PET-MAD-S 1.6 (machine-learned potential) predicts that orthorhombic AlTiZnGa (Pmmm) has a bulk modulus of 95 GPa.

DFT (PBEsol) predicts that trigonal InGa3N3As (P3m1) has a bulk modulus of 121 GPa.

DFT (PBEsol) gives trigonal CdBe5S4Te2 (P3m1) a bulk modulus of 72 GPa.

DFT (PBEsol) gives monoclinic TiCu2Al3 (Pm) a bulk modulus of 121 GPa.